DFT-r2SCAN gives SrGaSi [P63/mmc] a minimum Ga–Si interatomic distance of 2.41 Å, a minimum Sr–Ga interatomic distance of 3.33 Å and a minimum Sr–Si interatomic distance of 3.34 Å.
r2SCAN+rVV10 gives C8H20AuF6N4P [C2/m] a minimum N–H interatomic distance of 1.01 Å, a minimum H–C interatomic distance of 1.09 Å, a minimum N–C interatomic distance of 1.33 Å, a minimum P–F interatomic distance of 1.62 Å and a minimum Au–C interatomic distance of 2.05 Å.
r2SCAN+U+rVV10 predicts that Cu2MnCl5 [Cm] has a minimum Cu–Cl interatomic distance of 2.31 Å and a minimum Mn–Cl interatomic distance of 2.38 Å.
r2SCAN+rVV10 gives CeHBr2 [R3m] a minimum Ce–H interatomic distance of 2.33 Å and a minimum Ce–Br interatomic distance of 3.03 Å.
r2SCAN+U gives Cs2CoO3 [Cmce] a minimum Co–O interatomic distance of 1.75 Å and a minimum Cs–O interatomic distance of 3.03 Å.
r2SCAN+rVV10 gives Tl2AuSbBr6 [P1] a minimum Au–Br interatomic distance of 2.42 Å, a minimum Sb–Br interatomic distance of 2.66 Å, a minimum Tl–Au interatomic distance of 3.17 Å and a minimum Tl–Br interatomic distance of 3.20 Å.
DFT-r2SCAN predicts that V5CrRu2 [I4/mmm] has a minimum V–Cr interatomic distance of 2.54 Å, a V–V nearest-neighbor distance of 2.54 Å and a minimum V–Ru interatomic distance of 2.59 Å.
r2SCAN+U predicts that K4BiPu3O12 [P-1] has a minimum Pu–O interatomic distance of 1.97 Å, a minimum Bi–O interatomic distance of 2.28 Å and a minimum K–O interatomic distance of 2.92 Å.
DFT-r2SCAN gives Ca3PtZn2 [Pnma] a minimum Pt–Zn interatomic distance of 2.57 Å and a minimum Ca–Pt interatomic distance of 2.98 Å.
r2SCAN+U+rVV10 predicts that CsRbMn2Br6 [C2/c] has a minimum Mn–Br interatomic distance of 2.46 Å, a minimum Rb–Br interatomic distance of 3.27 Å and a minimum Cs–Br interatomic distance of 3.63 Å.
DFT-r2SCAN predicts that Fr2Am3O6 [C2/m] has a minimum Am–O interatomic distance of 2.30 Å and a minimum Fr–O interatomic distance of 3.22 Å.
r2SCAN+rVV10 gives AcCuSb2 [P4/nmm] a minimum Cu–Sb interatomic distance of 2.66 Å, a Sb–Sb nearest-neighbor distance of 3.13 Å and a minimum Ac–Sb interatomic distance of 3.36 Å.